Simulation summary

| compound | symmetry | method | remark | result |
|---|---|---|---|---|
| KAuI2 | C2/m, #12 | r2SCAN | without LO-TO splitting | highest optical phonon frequency at Γ 196 cm⁻¹ |
| Mg2NiSi | P6_3/mmc, #194 | r2SCAN+rVV10 | - | atomic volume 15.5 Å3/atom |
| Ti5Nb | P6/mmm | LDA | - | E_form 0.04 eV/atom |
| MgGeZn2O4 | Pmm2, #25 | r2SCAN+rVV10 | - | atomic volume 13.1 Å3/atom |